The etch step (*Si)Si(OH)3 + H2O(g) → *SiH + Si(OH)4(g) (H2O breaking the last Si-Si back bond; once the site has reacted with 2 H2O) on slab of Si(111) whose top-layer atoms are each capped with one H (cell area 1.15 nm²) was studied in RPBE//r2SCAN+rVV10 (remark: r2SCAN+rVV10 missed its lab check on barriers), where its activation barrier (from the adsorbed state) equals 1.44 eV and its transition-state energy (relative to the separated reactants) equals 1.23 eV. The reaction OH* + aniline → NHPh* + H2O (surface group's replacement) on non-crystalline SiO2 with 4.1 surface OH per nm² (1.45 nm² supercell) was studied in HSE06-D3(BJ)//r2SCAN+rVV10 (remark: not checked against measurements; a higher saddle may lie on the way; one patch of a glass that a learned potential made), where its activation barrier (from the adsorbed state) equals 1.67 eV, its transition-state energy (relative to the separated reactants) equals 0.51 eV, its reverse barrier (from the adsorbed products) equals 0.73 eV and its overall barrier (largest rise from any state to a later one, desorption included) equals 1.67 eV. The reaction Ru(tmm)(CO)3 → Ru(tmm)(CO)2* + CO (Ru(tmm)(CO)3 = tricarbonyl(trimethylenemethane)ruthenium) on β-Si3N4(0001) slab carrying 6.0 OH and 6.0 NH surface groups per nm² (surface cell area 1.50 nm²) was studied in ωB97M-V//r2SCAN+rVV10 (remark: r2SCAN+rVV10 missed its lab check on barriers; the slab has a lower form), where its activation barrier (from the adsorbed state) equals 1.74 eV and its transition-state energy (relative to the separated reactants) equals 1.04 eV. The reaction SiHCl* → Si* + HCl(g) (elimination from an adsorbed fragment; the group's Cl leaves with one of its own H atoms) bridging neighbouring atoms of two dimers in one row (Ge and Ge) on otherwise H-terminated 1 ML Ge on Si(001)-(2×1) (2.36 nm² supercell) was studied in HSE06-D3(BJ)//r2SCAN+rVV10 with a ωB97M-V cluster correction (remark: not checked against measurements), where its activation barrier equals 2.88 eV and its reverse barrier (from the adsorbed products) equals 0.91 eV. Within ωB97M-V//r2SCAN+rVV10, the reaction O-H* + HfI4 → O-HfI3* + HI (first ligand exchange) on monoclinic HfO2(-111) with hydroxyl coverages of 2.3 OH/nm² (terminal) and 2.3 OH/nm² (bridging) (1.31 nm² supercell) (remark: r2SCAN+rVV10 missed its lab check on barriers; a higher saddle may lie on the way; a lower path may exist; other bonds change too) is found to have an activation barrier (from the adsorbed state) of 1.40 eV and an overall barrier (largest rise from any state to a later one, desorption included) of 1.44 eV.